When the transition state of the gas-phase protolysis TaF4I + HI → TaF3I2 + HF (singlet path) is calculated with ωB97X-D3(BJ), the H-F distance (forming bond) is 1.25 Å and the H-F Mayer bond order (forming bond) is 0.33.
When the product complex for the gas-phase protonolysis reaction RhF₅I + HI → RhF₄I₂ + HF (doublet) is calculated with ωB97X-D3(BJ) (remark: spin-contaminated), the H-F distance (bond that the reaction forms) is 0.99 Å and the H-F Mayer bond order (bond that the reaction forms) is 0.78.
When the pre-reaction complex of the gas-phase protolysis W(NH₂)₃F₃ + NH₃ → W(NH₂)₄F₂ + HF (singlet) is calculated with ωB97X-D3(BJ), the H-F distance (bond that the reaction forms) is 2.26 Å and the H-F Mayer bond order (bond that the reaction forms) is 0.00.
When the reactant complex of the gas-phase silylation InF3 + SiHCl3 → In(SiCl3)F2 + HF (singlet) is calculated with ωB97X-D3(BJ), the H-F distance (bond that the reaction forms) is 2.58 Å and the H-F Mayer bond order (bond that the reaction forms) is 0.00.
We ran ωB97X-D3(BJ) on the pre-reaction complex of the gas-phase protolysis MoOF₄ + H₂O₂ → MoO(OOH)F₃ + HF (singlet) and found that its H-F distance (bond that the reaction forms) is 1.97 Å and its H-F Mayer bond order (bond that the reaction forms) is 0.03.
When the product complex for the gas-phase protonolysis reaction NbH₂F₃ + H₂ → NbH₃F₂ + HF (singlet) is calculated with ωB97X-D3(BJ), the H-F distance (bond that the reaction forms) is 0.93 Å and the H-F Mayer bond order (bond that the reaction forms) is 0.93.
We ran ωB97X-D3(BJ) on the reactant complex of the gas-phase protolysis PtF6 + HN(CH3)2 → Pt(N(CH3)2)F5 + HF (triplet) and found that its H-F distance (bond that the reaction forms) is 1.51 Å and its H-F Mayer bond order (bond that the reaction forms) is 0.18.
When the product complex for the gas-phase protonolysis reaction AlH₂F + H₂ → AlH₃ + HF (singlet) is calculated with ωB97X-D3(BJ), the H-F distance (bond that the reaction forms) is 0.94 Å and the H-F Mayer bond order (bond that the reaction forms) is 0.91.
We ran ωB97X-D3(BJ) on the transition state for conversion of WO(OH)₂F₂ and H₂O into WO(OH)₃F and HF by homogeneous vapor-phase protonolysis (singlet path) and found that its H-F distance (forming bond) is 1.14 Å and its H-F Mayer bond order (forming bond) is 0.51.
When the pre-reaction complex of the gas-phase protolysis WOF₄ + H₂O₂ → WO(OOH)F₃ + HF (singlet) is calculated with ωB97X-D3(BJ), the H-F distance (bond that the reaction forms) is 1.97 Å and the H-F Mayer bond order (bond that the reaction forms) is 0.03.
We ran ωB97X-D3(BJ) on the reaction of RuH₂(O)F₂ with H₂ to form RuH₃(O)F and HF in the gas phase and found that its H-F distance (new bond in the second product) is 0.93 Å and its H-F Mayer bond order (new bond in the second product) is 0.97.
When the transition state for conversion of WO(NH₂)₂F₂ and NH₃ into WO(NH₂)₃F and HF by homogeneous vapor-phase protonolysis (singlet path) is calculated with ωB97X-D3(BJ), the H-F distance (forming bond) is 1.01 Å and the H-F Mayer bond order (forming bond) is 0.73.
We ran ωB97X-D3(BJ) on the reactant complex of the gas-phase protolysis InF3 + CH3SH → In(CH3S)F2 + HF (singlet) and found that its H-F distance (bond that the reaction forms) is 3.11 Å and its H-F Mayer bond order (bond that the reaction forms) is 0.00.
When the product complex for the gas-phase protonolysis reaction SiF₂(NH₂)₂ + NH₃ → SiF(NH₂)₃ + HF (singlet) is calculated with ωB97X-D3(BJ), the H-F distance (bond that the reaction forms) is 0.97 Å and the H-F Mayer bond order (bond that the reaction forms) is 0.85.